Crystal, Symmetry, System, Functional, Remark, Result
the 180° domain wall on (11-20) in R3c LiNbO3, -, "the Y wall, at +2% biaxial strain across the polar axis", r2SCAN, -, wall width 2ξ of a tanh profile 2.6 Å
"Hf0.5Zr0.5O2:La,Ta (6.25 and 6.25 cat%, respectively) in the monoclinic P21/c phase", -, "no applied stress, one SQS realization with cell contents Hf14Zr14La2Ta2O64", LDA, not checked against measurements, mean optical permittivity 5.20
diamond (C), -, "zinc substitutional, defect charge -2, concentration 1e20 cm⁻³, carrier-phonon scattering not included", PBEsol (partly with r²SCAN force constants) + T-matrix and Boltzmann transport, "the same calculation in r2SCAN missed its lab check on dopants that give free carriers; from a small supercell, whose images affect the defect strongly", reduction of the lattice thermal conductivity at 300 K 75 %; added thermal resistivity at 300 K 1.3 m K/kW
NiAs-type ScTe, P6_3/mmc, r²SCAN geometry, r²SCAN + spin-orbit coupling, "without dispersion, so weakly bound layers or chains may lie too far apart", ballistic conductance per area (across the (0001) plane) 0.494 ×10¹⁵ S/m²; ballistic conductance per area (across the (10-10) plane) 0.290 ×10¹⁵ S/m²; ballistic conductance per area (across the (11-20) plane) 0.306 ×10¹⁵ S/m²; ballistic conductance per area (across the (10-11) plane) 0.357 ×10¹⁵ S/m²
the reaction Al(CH3)3F* + TiF3* → Al(CH3)2F* + Ti(CH3)F3* on Al-terminated Al3Ti(110), -, -, harmonic transition-state theory on r²SCAN+rVV10//rev-vdW-DF2, the same calculation in rev-vdW-DF2 missed its lab check on barriers; may include the slab's own magnetism, "log10 of the forward rate constant in s⁻¹ (200 °C, per site at unit coverages) 9.7; log10 of the forward rate constant in s⁻¹ (300 °C, per site at unit coverages) 10.2; log10 of the forward rate constant in s⁻¹ (400 °C, per site at unit coverages) 10.5"
w-AlN:Lu with Lu at 16.7% of cation sites, -, "(0001)-oriented film at -2% epitaxial strain, biaxial, one Al40Lu8N48 special quasirandom structure, uniform switching through the hexagonal layered (h-BN-type) phase", PBEsol, the same calculation in r2SCAN+rVV10 missed its lab check; real films switch at far lower fields, intrinsic coercive field from the path's steepest slope (forward) 38.8 MV/cm; intrinsic coercive field from the path's steepest slope (backward) 38.6 MV/cm
SiO2/Si(001), -, "Si dangling bond (backed by three Si, a model of the Pb1 centre) with N in place of the Si near the interface, distance from interface 2 into the Si: 0.7 Å", HSE06, one site in one model; not checked against measurements, passivation reaction energy (negative if exothermic) exchanging atoms with N2 molecules and Si (Fermi level at mid-gap of Si) -1.15 eV
gaseous VBr, -, name: vanadium monobromide, r²SCAN-D4//ωB97X-D3(BJ), not checked against measurements; an electronic state is unsure, adiabatic ionization energy 7.41 eV
Co, Fm-3m, "self-supporting film (orientation (110), thickness 0.73 nm), 6 monolayers, 300 K, transport along [001]", PBEsol, not checked against measurements, ballistic conductance per width (Fermi level shifted by -0.2 eV) 11.9 G₀/nm; ballistic conductance per width (Fermi level shifted by -0.1 eV) 12.4 G₀/nm; ballistic conductance per width (Fermi level shifted by +0.1 eV) 13.0 G₀/nm; ballistic conductance per width (Fermi level shifted by +0.2 eV) 14.0 G₀/nm
NHN(ads) on Mo(321), -, -, optB88-vdW//rev-vdW-DF2, the same calculation in rev-vdW-DF2 missed its lab check, formation energy (against NH3(g) and H2(g)) -0.07 eV
"methylated amorphous SiO2 (a model of SiOCH), with 2.8 Si-CH3 and 1.4 OH per nm², carrying the product of O-H* + RuCp2 → O-Ru(C5H5)* + CpH", -, "H2 adsorbed, 1.45 nm² supercell", transition-state theory on optB88-vdW//r²SCAN+rVV10, not checked against measurements; one patch of a glass that a learned potential made; the slab may have a lower form, Arrhenius activation energy of molecular desorption (250 °C) 0.25 eV; log10 of the rate constant of molecular desorption in s⁻¹ (150 °C) 12.3; log10 of the rate constant of molecular desorption in s⁻¹ (250 °C) 12.9
additional O atom in a-WSi2, -, "avg. over cells, w/o ZPE", RPBE on rescaled r²SCAN geometries, "not checked against measurements; the glass itself settled at a site, which makes this unsure; for H in metallic glasses such barriers are mostly above the measured ones; a learned potential made the glass", activation energy of diffusion 2.25 eV